First-principles data

Calculations on IrRh3(110) surface in Pmmm (4.4 Å film) with LDA (remark: doubtful: it includes the strain energy of another functional's geometry) yield a surface energy of 2.70 J/m2.

With r2SCAN+rVV10, we obtain for TiNi2CuAl2(010) surface in Amm2 (4.2 Å film) (remark: doubtful: it includes the strain energy of another functional's geometry) a surface energy of 1.86 J/m2.

With HSEsol+SOC, we obtain for the (100) surface of Ir2PdSi2 in P4/mbm (14.0 Å film) (remark: doubtful: it includes the strain energy of another functional's geometry) a surface energy of 2.52 J/m2.

With WC, we obtain for SrCu2Se2(11-20) surface in P-3m1 (10.3 Å film) (remark: doubtful: it includes the strain energy of another functional's geometry) a surface energy of 0.45 J/m2.

With PBEsol, we obtain for the (100) surface of Ni3Cu2Al5 in Cmmm (8.1 Å film) a surface energy of 1.55 J/m2.

Calculations on the (010) surface of Sc3NiCu2 in Cmmm (13.4 Å film) with mBEEF (remark: doubtful: it includes the strain energy of another functional's geometry) yield a surface energy of 1.32 J/m2.

With HSE06, we obtain for SrCaSn(110) surface in F-43m (8.2 Å film) a surface energy of 0.60 J/m2.

Calculations on the (100) surface of CaZn2Al2 in I4/mmm (8.2 Å film) with r2SCAN yield a surface energy of 1.16 J/m2.

With r2SCAN+D3(BJ)+SOC, we obtain for the (100) surface of perovskite SrHfS3 in Pnma (7.0 Å film) a surface energy of 0.79 J/m2.

With PBEsol, we obtain for YAu(100) surface in Cmcm (11.1 Å film) a surface energy of 1.26 J/m2.

With HSE06, we obtain for CoCuSn2(11-20) surface in P-6m2 (4.0 Å film) (remark: doubtful: it includes the strain energy of another functional's geometry) a surface energy of 1.07 J/m2.

Calculations on Pd8SbSe2(100) surface in C2/m (13.9 Å film) with LDA (remark: doubtful: it includes the strain energy of another functional's geometry) yield a surface energy of 0.89 J/m2.

Calculations on Rh2CoCu2Al5(010) surface in Amm2 (6.3 Å film) with HSE06 (remark: doubtful: it includes the strain energy of another functional's geometry) yield a surface energy of 1.54 J/m2.

Calculations on La2PdGa(110) surface in P4/mmm (5.1 Å film) with PBEsol yield a surface energy of 0.88 J/m2.

With PBEsol, we obtain for Ti2Te3(010) surface in C2/m (3.7 Å film) a surface energy of 0.62 J/m2.

Calculations on Sc2NiIn2Sn4(100) surface in Cmmm (8.5 Å film) with HSE06 (remark: doubtful: it includes the strain energy of another functional's geometry) yield a surface energy of 0.95 J/m2.